Computed values

hcp ruthenium metal (P63/mmc, #194), B_{i} migration, path: the lowest for long-range travel along one line / DFT (PBEsol) (remark: this method missed its lab check) / migration volume (positive if pressure raises the barrier): 1.9 Å^3 / strain derivative of the migration barrier for biaxial strain in the (001) plane (tensile positive): -308 meV/% / strain derivative of the migration barrier for uniaxial stress along [100] (tensile strain positive): -113 meV/%
zinc-blende gallium(III) phosphide, As_{i} migration, path: the lowest for long-range travel, charge -1 / DFT (PBEsol) (remark: a rival form or path lies close; not checked against measurements) / migration volume (positive if pressure raises the barrier): -0.3 Å^3 / strain derivative of the migration barrier for biaxial strain in the (001) plane (tensile positive), minimum over orientations: -43 meV/% / strain derivative of the migration barrier for biaxial strain in the (001) plane (tensile positive), maximum over orientations: 91 meV/% / lowest (signed) strain coefficient of the migration energy among orientations, under uniaxial tension along [110]: -21 meV/% / highest change in migration barrier per unit tensile strain over all orientations, uniaxial stress along [110]: 105 meV/%
diamond cubic Si (Fd-3m), F migration by the interstitial mechanism, path: the lowest for long-range travel, charge -1 / HSE06 hybrid DFT (remark: the same calculation in r2SCAN missed its lab check) / migration volume (positive if pressure raises the barrier): 0.7 Å^3 / strain derivative of the migration barrier for biaxial strain in the (001) plane (tensile positive): -5 meV/% / lowest (signed) strain coefficient of the migration energy among orientations, under uniaxial tension along [110]: -40 meV/% / highest change in migration barrier per unit tensile strain over all orientations, uniaxial stress along [110]: 35 meV/%
ZB indium(III) phosphide, O_{i} migration, path: the lowest for long-range travel, charge 0 / HSE06 hybrid DFT (remark: the same calculation in r2SCAN missed its lab check) / migration volume (positive if pressure raises the barrier): -3.8 Å^3 / strain derivative of the migration barrier for biaxial strain in the (001) plane (tensile positive), minimum over orientations: -9 meV/% / strain derivative of the migration barrier for biaxial strain in the (001) plane (tensile positive), maximum over orientations: 64 meV/% / lowest (signed) strain coefficient of the migration energy among orientations, under uniaxial tension along [110]: -5 meV/% / highest change in migration barrier per unit tensile strain over all orientations, uniaxial stress along [110]: 35 meV/%
IGZO (InGaZnO4) (P2/m, #10), Cr_{i} migration, with its cations ordered, path: the lowest for long-range travel along one line, charge +3 / HSE06 hybrid DFT (remark: depends on the cell's size; a rival form or path lies close; not checked against measurements) / migration volume (positive if pressure raises the barrier): -2.9 Å^3
alpha-gallium(III) nitride, Cl_{i} migration, path: the lowest for long-range travel, charge +1 / r2SCAN meta-GGA (remark: a rival form or path lies close; not checked against measurements) / migration volume (positive if pressure raises the barrier): 1.7 Å^3 / strain derivative of the migration barrier for biaxial strain in the (001) plane (tensile positive): -215 meV/% / lowest (signed) strain coefficient of the migration energy among orientations, under uniaxial tension along [100]: -118 meV/% / highest change in migration barrier per unit tensile strain over all orientations, uniaxial stress along [100]: 18 meV/%
bixbyite scandia, Li_{i} migration, path: the lowest for long-range travel, charge +1 / HSE06 hybrid DFT (remark: a rival form or path lies close; not checked against measurements) / migration volume (positive if pressure raises the barrier): 0.0 Å^3 / strain derivative of the migration barrier for biaxial strain in the (001) plane (tensile positive), minimum over orientations: -6 meV/% / strain derivative of the migration barrier for biaxial strain in the (001) plane (tensile positive), maximum over orientations: 6 meV/% / lowest (signed) strain coefficient of the migration energy among orientations, under uniaxial tension along [110]: -36 meV/% / highest change in migration barrier per unit tensile strain over all orientations, uniaxial stress along [110]: 41 meV/%
C (Fd-3m), Ga migration by the vacancy mechanism, path: the lowest for long-range travel, on C's site, paired with a vacancy of C, charge -2 / HSE06 hybrid DFT (remark: depends on the cell's size; the same calculation in r2SCAN missed its lab check) / migration volume (positive if pressure raises the barrier): 5.1 Å^3 / strain derivative of the migration barrier for biaxial strain in the (001) plane (tensile positive), minimum over orientations: -473 meV/% / strain derivative of the migration barrier for biaxial strain in the (001) plane (tensile positive), maximum over orientations: 151 meV/% / lowest (signed) strain coefficient of the migration energy among orientations, under uniaxial tension along [110]: -234 meV/% / highest change in migration barrier per unit tensile strain over all orientations, uniaxial stress along [110]: 270 meV/%
beta-gallium(III) oxide, S_{i} migration, path: the lowest for long-range travel along one line, charge 0 / r2SCAN meta-GGA (remark: a rival form or path lies close; not checked against measurements) / migration volume (positive if pressure raises the barrier): -3.0 Å^3 / strain derivative of the migration barrier for biaxial strain in the (001) plane (tensile positive): 100 meV/% / strain derivative of the migration barrier for uniaxial stress along [100] (tensile strain positive): 9 meV/%
face-centered cubic aluminum, F_{i} migration, path: the lowest for long-range travel / r2SCAN meta-GGA (remark: the same calculation in PBEsol missed its lab check) / migration volume (positive if pressure raises the barrier): 4.3 Å^3 / strain derivative of the migration barrier for biaxial strain in the (111) plane (tensile positive), minimum over orientations: -35 meV/% / strain derivative of the migration barrier for biaxial strain in the (111) plane (tensile positive), maximum over orientations: -23 meV/% / lowest (signed) strain coefficient of the migration energy among orientations, under uniaxial tension along [100]: -14 meV/% / highest change in migration barrier per unit tensile strain over all orientations, uniaxial stress along [100]: -6 meV/%
alpha-quartz silicon dioxide (P3221, #154), Pt_{i} migration, path: the lowest for long-range travel along one line, charge 0 / HSE06 hybrid DFT (remark: a rival form or path lies close; not checked against measurements) / migration volume (positive if pressure raises the barrier): -1.5 Å^3 / strain derivative of the migration barrier for biaxial strain in the (001) plane (tensile positive): -7 meV/% / lowest (signed) strain coefficient of the migration energy among orientations, under uniaxial tension along [100]: -19 meV/% / highest change in migration barrier per unit tensile strain over all orientations, uniaxial stress along [100]: 13 meV/%
boron nitride (BN) (F-43m, #216), diffusion of the In_{B}-Va_{B} complex, path: the lowest for long-range travel, charge -3 / DFT (PBEsol) (remark: a rival form or path lies close; not checked against measurements) / migration volume (positive if pressure raises the barrier): 0.3 Å^3 / strain derivative of the migration barrier for biaxial strain in the (001) plane (tensile positive), minimum over orientations: -134 meV/% / strain derivative of the migration barrier for biaxial strain in the (001) plane (tensile positive), maximum over orientations: 186 meV/% / lowest (signed) strain coefficient of the migration energy among orientations, under uniaxial tension along [110]: -116 meV/% / highest change in migration barrier per unit tensile strain over all orientations, uniaxial stress along [110]: 124 meV/%
HfZrO4 (Pc), B migration by the interstitial mechanism, an ordered alloy, path: the lowest for long-range travel along one line, charge +3 / HSE06 hybrid DFT (remark: a rival form or path lies close; not checked against measurements) / migration volume (positive if pressure raises the barrier): -1.1 Å^3 / strain derivative of the migration barrier for biaxial strain in the (001) plane (tensile positive): -15 meV/% / strain derivative of the migration barrier for uniaxial stress along [100] (tensile strain positive): 4 meV/%
Ag (Fm-3m), Ag migration by the vacancy mechanism, path: a nearest-neighbour hop / DFT (PBEsol) (remark: this method missed its lab check) / migration volume (positive if pressure raises the barrier): 2.8 Å^3 / strain derivative of the migration barrier for biaxial strain in the (111) plane (tensile positive), minimum over orientations: -28 meV/% / strain derivative of the migration barrier for biaxial strain in the (111) plane (tensile positive), maximum over orientations: -18 meV/% / lowest (signed) strain coefficient of the migration energy among orientations, under uniaxial tension along [100]: -55 meV/% / highest change in migration barrier per unit tensile strain over all orientations, uniaxial stress along [100]: 23 meV/%
w-aluminum nitride, diffusion of the Hf_{Al}-Va_{Al} complex, path: the lowest for long-range travel, charge -2 / DFT (PBEsol) (remark: a rival form or path lies close; not checked against measurements) / migration volume (positive if pressure raises the barrier): 3.1 Å^3 / strain derivative of the migration barrier for biaxial strain in the (001) plane (tensile positive): 78 meV/% / lowest (signed) strain coefficient of the migration energy among orientations, under uniaxial tension along [100]: 5 meV/% / highest change in migration barrier per unit tensile strain over all orientations, uniaxial stress along [100]: 45 meV/%
diamond-cubic germanium (Fd-3m, #227), Zr_{i} migration, path: the lowest for long-range travel, charge +2 / r2SCAN meta-GGA (remark: this method missed its lab check) / migration volume (positive if pressure raises the barrier): 12.0 Å^3 / strain derivative of the migration barrier for biaxial strain in the (001) plane (tensile positive): -70 meV/% / lowest (signed) strain coefficient of the migration energy among orientations, under uniaxial tension along [110]: -48 meV/% / highest change in migration barrier per unit tensile strain over all orientations, uniaxial stress along [110]: -21 meV/%
hexagonal La2O3 (P-3m1), Y migration by the vacancy mechanism, path: the lowest for long-range travel within one plane, on La's site, paired with a vacancy of La, charge -3 / DFT (PBEsol) (remark: a rival form or path lies close; an unconfirmed saddle; not checked against measurements) / migration volume (positive if pressure raises the barrier): 8.1 Å^3 / strain derivative of the migration barrier for biaxial strain in the (001) plane (tensile positive): 97 meV/% / lowest (signed) strain coefficient of the migration energy among orientations, under uniaxial tension along [100]: -8 meV/% / highest change in migration barrier per unit tensile strain over all orientations, uniaxial stress along [100]: 33 meV/%
MnP-type nickel monosilicide, C_{i} migration, path: the lowest for long-range travel along one line / DFT (PBEsol) (remark: a rival form or path lies close; not checked against measurements) / migration volume (positive if pressure raises the barrier): 1.6 Å^3 / strain derivative of the migration barrier for biaxial strain in the (001) plane (tensile positive): -78 meV/% / strain derivative of the migration barrier for uniaxial stress along [100] (tensile strain positive): -92 meV/%
zinc-blende gallium(III) arsenide, Ti_{i} migration, path: the lowest for long-range travel, charge +2 / DFT (PBEsol) (remark: the same calculation in r2SCAN missed its lab check) / migration volume (positive if pressure raises the barrier): 11.7 Å^3 / strain derivative of the migration barrier for biaxial strain in the (001) plane (tensile positive), minimum over orientations: -77 meV/% / strain derivative of the migration barrier for biaxial strain in the (001) plane (tensile positive), maximum over orientations: -46 meV/% / lowest (signed) strain coefficient of the migration energy among orientations, under uniaxial tension along [110]: -38 meV/% / highest change in migration barrier per unit tensile strain over all orientations, uniaxial stress along [110]: -19 meV/%
W (Im-3m), N migration by the interstitial mechanism, path: the lowest for long-range travel / RPBE (remark: the same calculation in PBEsol missed its lab check) / migration volume (positive if pressure raises the barrier): 1.7 Å^3 / strain derivative of the migration barrier for biaxial strain in the (110) plane (tensile positive), minimum over orientations: -56 meV/% / strain derivative of the migration barrier for biaxial strain in the (110) plane (tensile positive), maximum over orientations: 2 meV/% / lowest (signed) strain coefficient of the migration energy among orientations, under uniaxial tension along [100]: -41 meV/% / highest change in migration barrier per unit tensile strain over all orientations, uniaxial stress along [100]: 40 meV/%
fcc Ir (Fm-3m), Si migration by the vacancy mechanism, path: the lowest for long-range travel, on Ir's site, paired with a vacancy of Ir / r2SCAN meta-GGA (remark: the same calculation in PBEsol missed its lab check) / migration volume (positive if pressure raises the barrier): 3.0 Å^3 / strain derivative of the migration barrier for biaxial strain in the (111) plane (tensile positive), minimum over orientations: -164 meV/% / strain derivative of the migration barrier for biaxial strain in the (111) plane (tensile positive), maximum over orientations: -15 meV/% / lowest (signed) strain coefficient of the migration energy among orientations, under uniaxial tension along [100]: -108 meV/% / highest change in migration barrier per unit tensile strain over all orientations, uniaxial stress along [100]: 8 meV/%
monoclinic hafnia, diffusion of the Ti_{Hf}-Va_{Hf} complex, path: the lowest for long-range travel along one line, charge -4 / DFT (PBEsol) (remark: a rival form or path lies close; not checked against measurements) / migration volume (positive if pressure raises the barrier): 1.2 Å^3 / strain derivative of the migration barrier for biaxial strain in the (001) plane (tensile positive): -92 meV/% / strain derivative of the migration barrier for uniaxial stress along [100] (tensile strain positive): -10 meV/%
hcp cobalt, diffusion of the Cu_{Co}-Va_{Co} complex, path: the lowest for long-range travel / RPBE (remark: a rival form or path lies close; this method missed its lab check) / migration volume (positive if pressure raises the barrier): 1.8 Å^3 / strain derivative of the migration barrier for biaxial strain in the (001) plane (tensile positive): -52 meV/% / lowest (signed) strain coefficient of the migration energy among orientations, under uniaxial tension along [100]: -41 meV/% / highest change in migration barrier per unit tensile strain over all orientations, uniaxial stress along [100]: 37 meV/%
α-titanium, diffusion of the Ge_{Ti}-Va_{Ti} complex, path: the lowest for long-range travel within one plane / r2SCAN meta-GGA (remark: a rival form or path lies close; the same calculation in PBEsol missed its lab check) / migration volume (positive if pressure raises the barrier): 2.3 Å^3 / strain derivative of the migration barrier for biaxial strain in the (001) plane (tensile positive): -91 meV/% / lowest (signed) strain coefficient of the migration energy among orientations, under uniaxial tension along [100]: -64 meV/% / highest change in migration barrier per unit tensile strain over all orientations, uniaxial stress along [100]: 43 meV/%
4H-silicon carbide, Ge_{i} migration, path: the lowest for long-range travel within one plane, charge +2 / HSE06 hybrid DFT (remark: a rival form or path lies close; not checked against measurements) / migration volume (positive if pressure raises the barrier): 1.6 Å^3 / strain derivative of the migration barrier for biaxial strain in the (001) plane (tensile positive): -89 meV/% / lowest (signed) strain coefficient of the migration energy among orientations, under uniaxial tension along [100]: -75 meV/% / highest change in migration barrier per unit tensile strain over all orientations, uniaxial stress along [100]: 31 meV/%
C54 titanium disilicide, diffusion of the Nb_{Ti}-Va_{Ti} complex, path: the lowest for long-range travel / r2SCAN meta-GGA (remark: a rival form or path lies close; not checked against measurements) / migration volume (positive if pressure raises the barrier): 9.5 Å^3 / strain derivative of the migration barrier for biaxial strain in the (001) plane (tensile positive): -122 meV/% / strain derivative of the migration barrier for uniaxial stress along [100] (tensile strain positive): -24 meV/%
monoclinic zirconium dioxide (P21/c, #14), Cu_{i} migration, path: the lowest for long-range travel, charge +2 / HSE06 hybrid DFT (remark: a rival form or path lies close; not checked against measurements) / migration volume (positive if pressure raises the barrier): 7.3 Å^3
CuAu-I ordered In0.5Ga0.5As, Ni_{i} migration, an ordered alloy, path: the lowest for long-range travel, charge 0 / HSE06 hybrid DFT (remark: a rival form or path lies close; not checked against measurements) / migration volume (positive if pressure raises the barrier): -1.1 Å^3 / strain derivative of the migration barrier for biaxial strain in the (001) plane (tensile positive): 13 meV/% / smallest (signed) strain coefficient of the migration barrier over all orientations, uniaxial tension along tetragonal [100]: 2 meV/% / (∂E_m/∂ε)_max over orientations, uniaxial stress along [100] in the tetragonal setting, tension positive: 11 meV/%
sapphire (aluminum oxide), S_{i} migration, path: the lowest for long-range travel, charge +2 / DFT (PBEsol) (remark: a rival form or path lies close; not checked against measurements) / migration volume (positive if pressure raises the barrier): 2.9 Å^3 / strain derivative of the migration barrier for biaxial strain in the (001) plane (tensile positive): -36 meV/% / lowest (signed) strain coefficient of the migration energy among orientations, under uniaxial tension along [100]: -85 meV/% / highest change in migration barrier per unit tensile strain over all orientations, uniaxial stress along [100]: 87 meV/%
δ-titanium mononitride, H_{i} migration, path: the lowest for long-range travel / RPBE (remark: a rival form or path lies close; not checked against measurements) / migration volume (positive if pressure raises the barrier): 0.2 Å^3 / strain derivative of the migration barrier for biaxial strain in the (001) plane (tensile positive): -4 meV/% / strain derivative of the migration barrier for uniaxial stress along [100] (tensile strain positive): -2 meV/%
face-centered cubic rhodium metal, diffusion of the Ag_{Rh}-Va_{Rh} complex, path: the lowest for long-range travel / DFT (PBEsol) (remark: this method missed its lab check) / migration volume (positive if pressure raises the barrier): 2.7 Å^3 / strain derivative of the migration barrier for biaxial strain in the (111) plane (tensile positive), minimum over orientations: -92 meV/% / strain derivative of the migration barrier for biaxial strain in the (111) plane (tensile positive), maximum over orientations: -57 meV/% / lowest (signed) strain coefficient of the migration energy among orientations, under uniaxial tension along [100]: -138 meV/% / highest change in migration barrier per unit tensile strain over all orientations, uniaxial stress along [100]: 51 meV/%
fluorite-type cobalt disilicide (Fm-3m, #225), diffusion of the Zr_{Co}-Va_{Co} complex, path: the lowest for long-range travel / RPBE (remark: a rival form or path lies close; not checked against measurements) / migration volume (positive if pressure raises the barrier): 2.3 Å^3 / strain derivative of the migration barrier for biaxial strain in the (001) plane (tensile positive), minimum over orientations: -76 meV/% / strain derivative of the migration barrier for biaxial strain in the (001) plane (tensile positive), maximum over orientations: 44 meV/% / lowest (signed) strain coefficient of the migration energy among orientations, under uniaxial tension along [100]: -44 meV/% / highest change in migration barrier per unit tensile strain over all orientations, uniaxial stress along [100]: 30 meV/%